Simulation summary

* HfSnO$_4$ (space group P2$_1$/c): DFT (PBE) enthalpy of formation -2.51 eV/atom
* SnS2, sheet, two layers, parallel, S over a deeper S: r²SCAN+rVV10 CBM depth below vacuum 5.24 eV
* GaTe, two-dimensional crystal: HSE06@PBE computed smallest direct gap 2.662 eV
* SrSeS (space group Cmme), periodic 2/2 multilayer: DFT (PBEsol) mean atomic volume 27.1 Å³/atom
* stannite Cu$_2$MnSnSe$_4$: RPBE density of electronic states g(E) within roughly 0.4 eV on either side of the Fermi level 0.226 states/eV per atom, spin polarization ratio near the Fermi energy 11.23 %, highest spin moment of any atom 4.058 μ_B
* ScInN$_2$ (space group P3m1), periodic 3/3 multilayer: DFT (PBE) hole eff. mass (directional harmonic avg.) 0.531 mₑ
* Nb$_6$InPt (space group Pm$\bar{3}$), periodic 1/1 multilayer: DFT (PBEsol) enthalpy of formation -0.22 eV/atom
* FeMoCo$_3$Pt$_3$ (space group P$\bar{4}$m2), periodic 1/1 multilayer: DFT (r2SCAN) magnetic moment per atom 1.05 μB per atom
* WSTe, two-dimensional crystal: hybrid DFT (HSE06) computed smallest direct gap 2.271 eV
* Bi$_2$Te$_3$, two-dimensional crystal, bilayer, 180° twist, Te on top of Bi: PBE+D3(BJ) (remark: doubtful) VBM depth below vacuum 5.00 eV
* ScTaO$_4$ (space group Cmmm): DFT (r2SCAN) (remark: doubtful: it includes the strain energy of another functional's geometry) enthalpy of formation -3.46 eV/atom
* ZrTe$_2$, two-dimensional crystal, untwisted bilayer, Te over a subsurface Te site of the other layer: PBE+D3(BJ) vacuum work function 4.88 eV